Task: estimate the PBEsol result for boron-doped anatase TiO2 (12 f.u. cell, 3 Ti → B, 1 additional B inserted interstitially) (lowest arrangement found, stress-free, space group P1, the ideal anatase cell's axes a ≤ b, single domain at 0 K and fixed strain) (remark: the same calculation in r2SCAN+rVV10 missed its lab check).
Answer: permittivity between fields of ±1 MV/cm (along b) 26.8, polarization induced by 1 MV/cm (along b, in the stiffer sense) 2.25 μC/cm², energy density stored at 1 MV/cm (along b, in the stiffer sense) 1.11 J/cm³, polarization induced by 1 MV/cm (along b, in the softer sense) 2.33 μC/cm² and energy density stored at 1 MV/cm (along b, in the softer sense) 1.17 J/cm³

Task: estimate the LDA result for perovskite BaZrO3 with 1 Mg for Zr and 1 O vacancy in 8 formula units (lowest arrangement found, stress-free, space group Cm, pseudocubic axes a ≤ b ≤ c, single domain at 0 K and fixed strain) (remark: not checked against measurements; functionals disagree on whether it's polar; the cell is polar, so this may be a frozen ferroelectric's response).
Answer: permittivity between fields of ±1 MV/cm (along c) 45.7, polarization induced by 1 MV/cm (along c, in the stiffer sense) 3.92 μC/cm², energy density stored at 1 MV/cm (along c, in the stiffer sense) 1.95 J/cm³, polarization induced by 1 MV/cm (along c, in the softer sense) 3.99 μC/cm² and energy density stored at 1 MV/cm (along c, in the softer sense) 1.98 J/cm³

Task: estimate the PBEsol result for anatase-phase TiO2 with 1 Ti replaced by Nd and 1 O replaced by F in a cell of 16 formula units (lowest arrangement found, stress-free, space group P1, the ideal anatase cell's axes a ≤ b, single domain at 0 K and fixed strain) (remark: the same calculation in r2SCAN+rVV10 missed its lab check; the cell is polar, so this may be a frozen ferroelectric's response).
Answer: permittivity between fields of ±1 MV/cm (along b) 65.5, polarization induced by 1 MV/cm (along b, in the stiffer sense) 5.61 μC/cm², energy density stored at 1 MV/cm (along b, in the stiffer sense) 2.75 J/cm³, polarization induced by 1 MV/cm (along b, in the softer sense) 5.81 μC/cm² and energy density stored at 1 MV/cm (along b, in the softer sense) 2.90 J/cm³

Task: estimate the r2SCAN+rVV10 with PBEsol's Born charges and ε∞ result for perovskite CaTiO3 with 1 Pb for Ca in 8 formula units (stress-free, space group Pm, pseudocubic axes a ≤ b ≤ c, single domain at 0 K and fixed strain) (remark: this method missed its lab check; the perovskite cell's tilts and polarity may come from its cation order; the cell is polar, so this may be a frozen ferroelectric's response; r2SCAN+rVV10 overestimates undoped CaTiO3's permittivity).
Answer: permittivity between fields of ±1 MV/cm (along a) 192, polarization induced by 1 MV/cm (along a) 16.92 μC/cm² and energy density stored at 1 MV/cm (along a) 6.58 J/cm³

Task: estimate the r2SCAN+rVV10 with PBEsol's Born charges and ε∞ result for (In, Mo) co-doped rutile TiO2 with 2 In and 1 Mo on Ti sites in 16 formula units (lowest arrangement found, stress-free, space group P1, the ideal rutile cell's axes a ≤ b, single domain at 0 K and fixed strain) (remark: this method missed its lab check; the rutile cell can't hold a distortion that may lower it; undoped rutile TiO2 comes out much too soft).
Answer: permittivity between fields of ±1 MV/cm (along c) 170, polarization induced by 1 MV/cm (along c, in the stiffer sense) 14.48 μC/cm², energy density stored at 1 MV/cm (along c, in the stiffer sense) 6.98 J/cm³, polarization induced by 1 MV/cm (along c, in the softer sense) 15.43 μC/cm² and energy density stored at 1 MV/cm (along c, in the softer sense) 7.53 J/cm³

Q: What does PBEsol give for perovskite-type SrTiO3 in which barium replaces 4 of the strontium atoms in 8 formula units (one quasi-random cell, (110) film clamped to the lattice of SrRuO3, space group Cc, pseudocubic axes a ≤ b, single domain at 0 K and fixed strain) (remark: the same calculation in r2SCAN+rVV10 missed its lab check; functionals give different space groups; for one orientation of the dopants; seems to include a switch that may be irreversible; the cell is polar, so this may be a frozen ferroelectric's response; omits the quantum motion that keeps real SrTiO3 non-polar)?
A: The permittivity between fields of ±1 MV/cm (normal to the film) is 363, the polarization induced by 1 MV/cm (normal to the film, in the stiffer sense) is 5.15 μC/cm² and the energy density stored at 1 MV/cm (normal to the film, in the stiffer sense) is 2.45 J/cm³.

Task: estimate the LDA result for perovskite BaTiO3 with 1 Sc substituting for Ti and 1 H interstitial per 8 formula units (lowest arrangement found, stress-free, space group P1, pseudocubic axes a ≤ b ≤ c, single domain at 0 K and fixed strain) (remark: the same calculation in r2SCAN+rVV10 missed its lab check; seems to include a switch that may be irreversible; the cell is polar, so this may be a frozen ferroelectric's response).
Answer: permittivity between fields of ±1 MV/cm (along a) 180, polarization induced by 1 MV/cm (along a, in the stiffer sense) 15.68 μC/cm², energy density stored at 1 MV/cm (along a, in the stiffer sense) 7.00 J/cm³, polarization induced by 1 MV/cm (along a, in the softer sense) 15.93 μC/cm² and energy density stored at 1 MV/cm (along a, in the softer sense) 5.38 J/cm³

Task: estimate the PBEsol result for perovskite SrZrO3 with 1 Bi and 1 Na both substituting for Sr per 8 formula units (lowest arrangement found, stress-free, space group P1, pseudocubic axes a ≤ b ≤ c, single domain at 0 K and fixed strain) (remark: not checked against measurements; functionals give different space groups; seems to include a switch that may be irreversible; the cell is polar, so this may be a frozen ferroelectric's response).
Answer: permittivity between fields of ±1 MV/cm (along c) 124, polarization induced by 1 MV/cm (along c, in the stiffer sense) 4.29 μC/cm², energy density stored at 1 MV/cm (along c, in the stiffer sense) 2.06 J/cm³, polarization induced by 1 MV/cm (along c, in the softer sense) 17.49 μC/cm² and energy density stored at 1 MV/cm (along c, in the softer sense) 2.23 J/cm³